DFT results

MACE-MPA-0 (machine-learned potential) run on magnesium platinum silver oxide Mg2PtAg3O6 (C2/m), (100) surface, 7.6 Å film finished: surface energy = 0.8 J/m²
TM run on BiSb3Se2Te4 (Pm) (remark: doubtful: it includes the strain energy of another functional's geometry) finished: energy of mixing from Sb2SeTe2 and Bi2SeTe2 in the R-3m structure = 2.402 meV/atom
PBEsol run on Ni-Ag-Cu-Al compound NiAgCu4Al2 (R3m) finished: lowest optical phonon at the zone centre (negative if imaginary) = 70.56 cm⁻¹
BEEF-vdW run on In4AsSb3 (P3m1), neutral In-on-Sb antisite (site 1 of 3), 32-atom cell finished: density of states within about 0.4 eV of the Fermi level = 0.182 states/eV per atom
LDA run on AlBNP (P3m1), (11-20) surface, 7.9 Å film finished: electron affinity = 3.6 eV
r2SCAN run on La-Ag-Al compound LaAg6Al2 (P4/mmm), V_La^0 defect, 36-atom cell, from the pure elements finished: defect formation energy = 4.2 eV
HSE06 run on CsGeO6I (P312) finished: computed widest gap near the Fermi level = 4.539 eV, computed gap between filled and empty levels = 4.539 eV
rVV10 run on Sb2S3 (P21/m), sheet, 2 layers finished: ionization potential = 5.3 eV